{"formula": "ordered Hf0.5Zr0.5O2", "sg": "Pc", "case": "N-Y pair (NO–YZr), polar orthorhombic phase, Hf and Zr in alternate (001) planes, charge +1, spin 1/2, on the O site with 2 Hf and 1 Zr at a mean 2.11 Å, about C1 symmetry, nucleus: N with 1 O at 1.36 Å, 2 Hf at 2.16 to 2.23 Å and 1 Y at 2.62 Å, part of the defect and with the most spin", "xc": "HSE06", "net p spin on the atom (in its PAW sphere) [electrons]": 0.444}
{"formula": "monoclinic HfO2", "sg": "P21/c", "case": "F-Ti pair (FO–TiHf), charge 0, spin 1/2, on the O site with 3 Hf at a mean 2.08 Å, about C1 symmetry, nucleus: O with 1 Ti at 2.00 Å and 2 Hf at 2.04 to 2.11 Å, 2.0 Å from the atom with the most spin", "xc": "HSE06", "net p spin on the atom (in its PAW sphere) [electrons]": -0.006}
{"formula": "wurtzite AlN", "sg": "P63mc", "case": "Li on Al's site, charge -1, spin 1/2, about C3v symmetry, nucleus: N with 4 Al at 1.89 to 1.91 Å, 2.88 Å from the atom with the most spin, mean of 3 alike", "xc": "HSE06", "net p spin on the atom (in its PAW sphere) [electrons]": 0.030}